First-principles data

Task: estimate the PBE result for a (11-20) slab of ordered Ga0.25Al0.75N [R-3m] (4.4-Å-thick slab).
Answer: surface energy 2.94 J/m2

Task: estimate the MACE-MPA-0 (machine-learned potential) result for a (001) slab of β-antimony tetroxide [C2/c] (6.5-Å-thick slab).
Answer: surface energy 1.22 J/m2

Task: estimate the PBEsol result for a (010) slab of ordered Sn0.5Si0.5O2 [Cmmm] (12.9-Å-thick slab).
Answer: surface energy 1.24 J/m2

Task: estimate the PBE result for a (110) slab of CsCl-type VMn (8.0-Å-thick slab) (remark: doubtful: it includes the strain energy of another functional's geometry).
Answer: surface energy 3.30 J/m2